Calculated properties

amorphous SiO2 with 4.1 OH per nm², carrying the product of O-H* + MoCp2H2 → O-MoH(C5H5)2* + H2, reaction MoH(C5H5)2* + H2 → MoH2(C5H5)* + CpH, A = 1.45 nm², P = 10 Pa; transition-state theory on optB88-vdW//r2SCAN+rVV10 (remark: not checked against measurements; from a constrained structure, not a true saddle; one patch of a glass that a learned potential made; the precursor's own reaction is doubtful; the slab has a lower form; with estimated vibrations); log10 of the site-normalised net rate (s⁻¹) at 150 °C, parallel reactions not considered -18.6; log10 of the site-normalised net rate (s⁻¹) at 250 °C, parallel reactions not considered -14.4; log10 of the site-normalised net rate (s⁻¹) at 350 °C, parallel reactions not considered -11.6; log10 of the site-normalised net rate (s⁻¹) at 450 °C, parallel reactions not considered -9.5
a-InGaZnO4 at a low density of 5.53 g/cm³, Ga atom (bonded to 4 O; 3.60 Å from the defect) at interstitial H (charge +1; as a hydroxyl; nearest metals In at 2.6 Å, In at 2.6 Å, In at 2.7 Å, Ga at 2.8 Å and Ga at 2.8 Å); r²SCAN (remark: not checked against measurements; a learned potential made the glass; includes a lasting rearrangement of the glass; without the cell's charged background, about 0.2 eV higher per unit of positive charge; with the core hole its sign may differ); initial-state chemical shift of the Ga 1s binding energy from its mean in the defect-free film 0.29 eV; defect-induced initial-state shift in the Ga 1s binding energy of the same atom 0.20 eV
TiSi2(001) (Strukturbericht C54, clean surface), surface Ti atom (bonded to 8 Si, and to C of the adsorbate; 0.1 Å above the adsorbate-free surface's top heavy atom) beside intact adsorbed MgCp2, adsorbed at a surface density of 0.64 × 10¹⁴ per cm²; PBEsol ΔSCF on r2SCAN+rVV10 geometries (remark: its lab check passed, but had no case like this; the thin slab distorts; the surface is metastable, as it has a lower form; partly dissociated, with a bond stretched by over 18%); Ti 2p3/2 core-level shift with respect to the substrate line 0.67 eV
adsorbed Cu cluster of size n = 2 on Si(111) whose top Si atoms each carry one H, minimum-energy configuration found, non-reacted with the surface; HSE06+D3(BJ)//r2SCAN+rVV10 (remark: the same calculation in r2SCAN+rVV10 missed its lab check; rests on an intact structure that is metastable against reacting with the surface); cohesive energy per atom of the adsorbed cluster, including its bonding to the surface, vs. free atoms (positive = bound) 1.66 eV
gas-phase ion-pair formation e⁻ + Nb(NtBu)(NEt2)2 → Nb(NtBu)(NEt2)⁻ + NEt2⁺ (rearranged) + e⁻; r2SCAN-D4//ωB97X-D3(BJ) (remark: not checked against measurements; a ground state's spin is unsure); 0 K thermochemical limit for the reaction 8.33 eV
amorphous Si3N4 with 4.3 NH2 and 4.3 NH per nm², C atom (in C4H8O; bonded to H, O and C, and to N of the surface) of reacted butanal (inserted into a surface Si-N bond), coverage 0.86 per nm²; r2SCAN on r2SCAN+rVV10 geometries (remark: one small patch, and a learned potential made the glass; the surface is metastable, as it has a lower form; other products may be lower); ground-state Bader charge of C 0.90 e; Bader charge on core-ionised C, counting the hole's positive charge -0.26 e; core-hole-induced increase in the adsorbate's Bader electron count (overestimates CT) 0.73
Si40C44H60 model of a-SiC:H at 42 at% H, reaction Si-H + H2 → Si-H + H2 of one molecule with one Si-H bond, attack at Si bearing 1 H and 3 C, leaving H attached to 1 Si, one 1.5 Å bond chosen as representative; transition-state theory on r2SCAN+rVV10 (remark: not checked against measurements; the glass is a bond-switching model; other bonds change too; may be several orders of magnitude too high; no tunnelling or back reaction); log10 of the rate constant in s⁻¹ from the pre-reaction complex at 25 °C -22.7; base-10 logarithm of the per-bond reaction rate in s⁻¹ under equilibrium with the gas phase (p = 1 bar, T = 25 °C) -37.2
2-atom Mo cluster on hydroxylated monoclinic HfO2(-111), with 2.3 terminal OH and 2.3 bridging OH per nm², unreacted on the surface; rev-vdW-DF2 (remark: the same calculation in r2SCAN+rVV10 missed its lab check); energy of the heaped or upright form less the flat-lying form 1.26 eV
(2×2)-O/Ru(0001) (0.25 ML, hcp hollow), C atom (bonded to 2 H and 2 C; one of 2 alike) of intact adsorbed tricarbonyl(1,3-cyclohexadiene)ruthenium, adsorbed at a surface density of 0.99 × 10¹⁴ per cm²; RPBE ΔSCF on r2SCAN+rVV10 geometries (remark: its lab check passed, but had no case like this); C 1s binding energy (referenced to the Fermi level, calibrated to one measured line) 284.75 eV
molybdenum (Mo) (Im-3m), off-center H on the Mo site; r²SCAN; Ω_rel (supercell size: 216 sites) -5.0 Å3; minimum interatomic distance between the defect atom and Mo 1.88 Å; distance of the H defect atom from the centre of its site 1.26 Å; Bader charge of the H defect atom -0.41 e
H3PO4-promoted Si–O hydrolysis in water of Si(CH3)(OH)2-OSiH3 (a cluster model of low-k organosilicate glass), plus 3 explicit H2O, etchant conc. 1 M, proceeding directly with no adduct on a path other than the lowest found; r2SCAN-D4/SMD//B3LYP-D4 (remark: this method missed its lab check); Gibbs free energy of activation ΔG‡ at 25 °C for the greatest climb from the reactants or any previously reached minimum 96.7 kJ mol⁻¹
isolated neutral Ar–Rb atom pair, putative electronic ground state; scalar-relativistic r2SCAN; ε_HOMO(R = 1.1 Å) -2.36 eV; ε_HOMO(R = 1.2 Å) -2.43 eV; ε_HOMO(R = 1.3 Å) -3.14 eV; ε_HOMO(R = 1.4 Å) -2.95 eV; ε_HOMO(R = 1.5 Å) -2.69 eV; ε_HOMO(R = 1.6 Å) -2.52 eV
the reaction SiH2I2* → SiHI2* + H* on Si-terminated CoSi2(111) precovered with 16.1 Si per nm², 1.12 nm² cell; rev-vdW-DF2 (remark: not checked against measurements); ΔrE for separately adsorbed species -0.87 eV
[GaCl6]3− in water, oct., spin mult. 1; B3LYP-D4/C-PCM with no outer waters; length of the shortest Ga–Cl bond 2.441 Å; d_max(Ga–Cl) 2.450 Å
amorphous In-Ga-Zn oxide (In:Ga:Zn = 5:1:3), In atom (bonded to 5 O; to 6 O without the defect; 2.89 Å from the defect) at interstitial H (charge -1; as H on metal; nearest metals Zn at 1.7 Å, In at 1.9 Å, In at 2.9 Å, Zn at 3.1 Å and In at 3.5 Å); r²SCAN (remark: such values missed their lab check, which had only other elements; a learned potential made the glass; usually not the lowest form at this charge; includes a lasting rearrangement of the glass); ¹¹⁵In nuclear quadrupole coupling constant (C_Q) 307 MHz; electric-field-gradient (EFG) asymmetry η 0.53
the aqueous oxidation of the Si-Si bond of SiH2(OH)-Si(SiH3)2GeH3 (a cluster model of SiGe) by peracetic acid, 3 further explicit waters, etchant at 1 mol/L, multistep oxidation; PBE0-D3(BJ)/SMD//B3LYP-D4 (remark: this method missed its lab check); Gibbs free energy of activation ΔG‡ at 25 °C for the greatest climb from the reactants or any previously reached minimum 81.4 kJ mol⁻¹; base-10 logarithm of the per-bond Eyring rate in s⁻¹ at 25 °C and an etchant concentration of 1 mol L⁻¹ -1.5
an isolated pair of neutral Sn and Re atoms, lowest electronic state found, head-on collision, by centre-of-mass energy; scalar-relativistic PBE0 (remark: not checked against measurements; lacks spin-orbit coupling, which matters here); classical turning point at 1 eV 2.022 Å; classical turning point at 3 eV 1.935 Å; classical turning point at 10 eV 1.763 Å; classical turning point at 30 eV 1.535 Å; classical turning point at 100 eV 1.246 Å
gas-phase oxidative addition IrCp(CO) + CH3OH → IrH(CH3O)Cp(CO); r2SCAN-D4//ωB97X-D3(BJ) (remark: the same calculation in ωB97M-V missed its lab check on activation energies; strong spin-orbit coupling is left out); 298 K activation enthalpy for the singlet channel measured from the separated-reactant asymptote -53.0 kJ mol⁻¹
adsorbate-free Ru(0001) versus β-phase Si3N4(0001) with coverages of 6.0 OH nm⁻² and 6.0 NH nm⁻², initial uptake of tricarbonyl(1,3-cyclohexadiene)ruthenium with no inhibitor, P_prec = 10 Pa; transition-state theory on r2SCAN+rVV10 (no better than guessing on published processes) (remark: this method missed its lab check on sticking probabilities; first steps on ideal surfaces, not a film's selectivity; the limits are for a further step that takes 1 s or no time; the slab has a lower form; this approach missed its lab check on selectivity; uptake on Ru(0001) may be too high); lower limit of log10 of the uptake rate on Ru(0001) over that on hydroxylated Si3N4 at 150 °C 12.3; lower limit of log10 of the uptake rate on Ru(0001) over that on hydroxylated Si3N4 at 250 °C 10.9; lower limit of log10 of the uptake rate on Ru(0001) over that on hydroxylated Si3N4 at 350 °C 9.9; upper limit of log10 of the uptake rate on Ru(0001) over that on hydroxylated Si3N4 at 150 °C 16.0; upper limit of log10 of the uptake rate on Ru(0001) over that on hydroxylated Si3N4 at 250 °C 13.9; upper limit of log10 of the uptake rate on Ru(0001) over that on hydroxylated Si3N4 at 350 °C 12.4
MoO2Cl2 adsorbed on bare rutile TiO2(110), coverage 0.87 per nm², intact; r2SCAN+rVV10 (remark: at best metastable, as a reacted form is lower in r2SCAN+rVV10); E_def(surface) 2.54 eV; E_def(adsorbate) 2.62 eV; interaction energy between the distorted adsorbate and distorted surface -6.67 eV; adsorption energy contribution from nonlocal vdW correlation -0.44 eV; ΔE_ZPE on adsorption 0.03 eV; top harmonic vibrational wavenumber of the adsorbate 1046 cm^-1
a 6-atom Ta cluster on bare TiN(111), ending in Ti, lowest form found, unreacted with the surface; GGA-PBEsol (remark: the same calculation in r2SCAN+rVV10 missed its lab check; includes a change of the slab's own moment; a larger cell may hold a lower, longer shape; the slab's magnetism may be an artefact); Eb/n relative to isolated adatoms (positive = attractive) 1.35 eV; binding energy of one atom to the rest of the adsorbed cluster, relative to an isolated adatom (positive if bound) 1.88 eV
the reaction AlH(CH3)Cl* → AlH(CH3)* + Cl* on Al/Rh-terminated RhAl(110); rev-vdW-DF2 (remark: this method puts whole depositions too far uphill; a bond is so stretched that an adsorbate may be little more than its pieces); ΔrE for separately adsorbed species 0.04 eV
gas-phase oxidative addition of HI to Ru(C6H6) to form RuH(C6H6)I; ωB97X-D3(BJ) (ωB97X-V for some structures); entropy of reaction at 298 K and 1 bar -136.1 J/(mol K); ΔZPE of reaction 13.9 kJ mol⁻¹
the reaction 2 NiCp(NO)(g) + SiCl4(g) + 8 H2(g) → Ni2Si(s) + 2 CpH(g) + 4 HCl(g) + 2 NH3(g) + 2 H2O(g); rev-vdW-DF2 (remark: this method missed its lab check, putting depositions too far uphill); E_elec(products) − E_elec(reactants) -5.05 eV; Gibbs reaction energy at 200 °C, all gases at 1 bar each -4.10 eV; Gibbs reaction energy at 300 °C, all gases at 1 bar each -4.12 eV; Gibbs reaction energy at 400 °C, all gases at 1 bar each -4.11 eV